{"formula": "Cu17Mg7O24", "sg": "Pmm2", "xc": "HSE06", "maximum absolute site-projected moment within Cu spheres [μB]": 0.76, "maximum absolute site-projected moment within O spheres [μB]": 0.18}
{"formula": "Mn2FeCoP2", "sg": "Pmc21", "xc": "r2SCAN", "enthalpy of formation [eV atom⁻¹]": -0.58}
{"formula": "orthorhombic intermetallic Mg₄PtGa₃", "sg": "Pmm2", "xc": "r2SCAN", "incompressibility [GPa]": 61}
{"formula": "tetragonal intermetallic TiNb₂Sn", "sg": "P4/mmm", "xc": "r2SCAN", "450 nm reflectance [%]": 57, "550 nm reflectance [%]": 58, "633 nm reflectance [%]": 58, "650 nm reflectance [%]": 58}